{"compound": "Cu2InBS4", "space_group": "I-4", "method": "DD-r2SCANH with spin-orbit coupling", "calculated band gap [eV]": 2.50}